{"formula": "HfO2", "sg": "P42/nmc", "case": "-0.5% biaxial strain in the (001) plane", "xc": "HSE06@PBE", "theoretical direct band gap [eV]": 6.589, "measured": "unstrained HfO2 (phase not stated): smallest direct gap = 5.9 eV"}
{"formula": "parascandolaite (F3KMg)", "xc": "HSE06@PBE", "theoretical direct band gap [eV]": 9.834}
{"formula": "GaIn5Se6", "case": "2D sheet, in-plane ε_xx = ε_yy = +1.2%", "xc": "HSE06@PBE", "theoretical direct band gap [eV]": 1.969}
{"formula": "inverse spinel In2MgO4", "sg": "#74", "xc": "HSE06@PBE", "theoretical direct band gap [eV]": 2.908}
{"formula": "Y3CF5", "sg": "P-62m", "case": "at 2 GPa", "xc": "GGA-PBEsol", "theoretical direct band gap [eV]": 1.228}
{"formula": "ferruccite (BF4Na)", "sg": "#63", "case": "under +1.2% shear between [010] and [001]", "xc": "HSE06@PBE", "theoretical direct band gap [eV]": 10.51}
{"formula": "GaS", "sg": "#187", "xc": "PBE0@PBE", "theoretical direct band gap [eV]": 3.108, "measured": "GaS (P63/mmc): smallest direct gap = 2.8 eV (298 K, approximate one-photon absorption edge)"}
{"formula": "CdMg3Se6Zn2", "sg": "#156", "case": "under +3.38% shear between [1-100] and [0001]", "xc": "revPBE", "theoretical direct band gap [eV]": 1.329}
{"formula": "N4Si2Zr", "sg": "#11", "case": "fixed GeSi2N4 cell", "xc": "HSE06@PBE", "theoretical direct band gap [eV]": 3.287}
{"formula": "GaInSe2", "case": "2D sheet", "xc": "PBEsol+D3", "theoretical direct band gap [eV]": 1.757}
{"formula": "Zn2Ga3AlO8", "sg": "R-3m", "case": "+0.75% biaxial strain in the (0001) plane", "xc": "HSE06@PBE", "theoretical direct band gap [eV]": 4.596}
{"formula": "B7InN8", "sg": "#35", "case": "at p = 2 GPa", "xc": "HSE", "theoretical direct band gap [eV]": 3.979}
{"formula": "SnSi7C8", "sg": "R3m", "case": "-0.5% biaxial strain in the (0001) plane", "xc": "GGA-PBE", "theoretical direct band gap [eV]": 2.008}
{"formula": "AlInN2", "sg": "#156", "case": "+1.6% equibiaxial strain in (0001)", "xc": "GW (G0W0 from PBE)", "theoretical direct band gap [eV]": 1.818, "measured": "Al0.5In0.5N (alloy, wurtzite, P63mc): optical gap = 2.56 eV (film, sputtered on sapphire, degenerate n-type 10^20-10^21 cm-3, Burstein-Moss shifted)"}
{"formula": "Hg2S4SeZn3", "sg": "#160", "xc": "GGA-PBEsol", "theoretical direct band gap [eV]": 0.474}
{"formula": "Al2O6PbZr", "sg": "#155", "xc": "HSE06@PBE", "theoretical direct band gap [eV]": 4.359}